r²SCAN ΔSCF on r²SCAN+rVV10 geometries predicts that an F atom (in F5W; bonded to W; F-W 1.83 Å; one of 2 alike) of reacted WF6 (split into F5W (on In and O) and F (on In)) on In2O3(111) (bixbyite, clean surface) (at a coverage of 0.56/nm²) (remark: not checked against measurements; other products may be lower) has a ΔBE_initial(F 1s) vs. F bonded to W in WF6(g) of -0.60 eV.
r²SCAN ΔSCF on r²SCAN+rVV10 geometries gives an F atom (in F5W; bonded to W; F-W 1.89 Å; one of 4 alike) of the adsorbed product of the step WF6 → WF5* + F* on clean GaAs(110) (at a coverage of 0.74/nm²) (remark: not checked against measurements; the product may have lower forms) a ΔBE_initial(F 1s) vs. F bonded to W in WF6(g) of -0.59 eV.